## PdPtAgGa (I4/mmm)
r2SCAN+SOC results
DOS within ~0.4 eV of E<sub>F</sub>: 0.265 states/eV per atom
ΔE<sub>mix</sub> vs. P4/mmm Pt<sub>2</sub>AgGa and P4/mmm Pd<sub>2</sub>AgGa: -14.24 meV/atom

## ordered Ta<sub>0.75</sub>Nb<sub>0.25</sub>AsS (Pm)
MACE-MPA-0 (machine-learned potential) results
Hill shear modulus: 44.50 GPa
Young's modulus E in the Hill approximation: 118.6 GPa
Poisson's ratio from the Hill-averaged bulk and shear moduli: 0.333
speed of sound (longitudinal, polycrystalline): 4.626 km s⁻¹
v<sub>t</sub> (polycrystal): 2.317 km s⁻¹
Debye temperature (elastic): 296.6 K